First-principles data

When the N_O-H complex near the amorphous Al2O3/bixbyite In2O3(001) interface (depth into In2O3 (bixbyite) from interface 1: 0.1 Å) is calculated with r2SCAN meta-GGA (remark: one site in one model; the passivant doesn't stay bonded at the defect; includes a wider rearrangement of the stack; the same calculation in HSE06 missed its lab check), the E(+4/0) − EV in bixbyite In2O3 is 0.37 eV.